DFT results

Calculations on Mo1 Nb1 W2 in Imm2 with rev-vdW-DF2 yield a density of states within about 0.2 eV of the Fermi energy of 0.432 states/eV per atom and a mean Fermi velocity ⟨v_F⟩ of 7.562 10⁵ m/s.

Calculations on the (110) face of Mn1 Zn1 in Pm3̄m (8.3 Å thick layer) with PBEsol yield a density of states within about 0.2 eV of the Fermi energy of 0.906 states/eV per atom and a largest atomic spin magnetic moment of 3.278 μ_B.

With PBEsol, we obtain for N2 Nb1 Ti1 in P6̄m2 a density of states within about 0.2 eV of the Fermi energy of 0.634 states/eV per atom, a mean Fermi velocity ⟨v_F⟩ of 2.427 10⁵ m/s and a largest atomic spin magnetic moment of 0.000 μ_B.

With rVV10, we obtain for B1 Co1 in Pnma (remark: doubtful) a density of states within about 0.2 eV of the Fermi energy of 0.187 states/eV per atom.

Calculations on the (111) surface of L12 TiCo3 in Pm-3m (4.1 Å film) with r²SCAN (remark: doubtful) yield a density of states within about 0.2 eV of the Fermi energy of 1.107 states/eV per atom, a spin polarization P close to the Fermi level of -71.40 % and a largest atomic spin magnetic moment of 1.561 μ_B.

Calculations on the (110) face of Al1 Cu1 Ga1 in F4̄3m (12.2 Å thick layer) with PBEsol (remark: doubtful) yield a density of states within about 0.2 eV of the Fermi energy of 0.327 states/eV per atom.

Calculations on As1 Cr2 Sb1 in Pmn2₁ with PBEsol yield a density of states within about 0.2 eV of the Fermi energy of 0.585 states/eV per atom, a spin polarization P close to the Fermi level of -12.40 % and a largest atomic spin magnetic moment of 2.454 μ_B.

With r²SCAN, we obtain for a slab cut parallel to the (112̄0) plane of N1 Ta1 (approximately 7 Å thick) a density of states within about 0.2 eV of the Fermi energy of 0.496 states/eV per atom.